We ran HSE06 on monoclinic V5Mo7(100) (C2/m, #12) (t_film = 12.9 Å) and found that its calculated bandgap energy is 0.00 eV.
When tetragonal K3OBr(100) (P4/mbm, #127) (t_film = 10.9 Å) is calculated with r2SCAN, the calculated bandgap energy is 0.92 eV.
When tetragonal CuIn2Te4 (P-42m, #111) is calculated with HSE06, the calculated bandgap energy is 0.00 eV.
When orthorhombic Ir2Ni(110) (Immm, #71) (t_film = 13.0 Å) is calculated with HISS, the calculated bandgap energy is 0.00 eV.
When tetragonal NbAu2Zn3(101) (P4/mmm, #123) (t_film = 11.1 Å) is calculated with HISS, the calculated bandgap energy is 0.00 eV.
When a free-standing 2D crystal of orthorhombic Cr2Se2ClI (Pmm2, #25) (thickness 1 layer) is calculated with HSE06, the calculated bandgap energy is 1.02 eV.
We ran HSE06 on the (100) surface of Mn2Ga3 (P4/m) (9.0 Å film) and found that its calculated bandgap energy is 0.00 eV.
When the (110) surface of TiV2Ir (F-43m) (8.5 Å film) is calculated with r2SCAN, the calculated bandgap energy is 0.00 eV.
When cubic Cs2KRhCl6(110) (Fm-3m, #225) (t_film = 11.2 Å) is calculated with HISS+SOC, the calculated bandgap energy is 3.91 eV.
When monoclinic SbS2 (C2/m, #12) is calculated with OFR2, the calculated bandgap energy is 1.21 eV.
We ran HSE06 on α-TiPd(100) (t_film = 13.6 Å) and found that its calculated bandgap energy is 0.00 eV.
When the (010) surface of In4NP2As (Cm) (4.0 Å film) is calculated with HSE06, the calculated bandgap energy is 2.47 eV.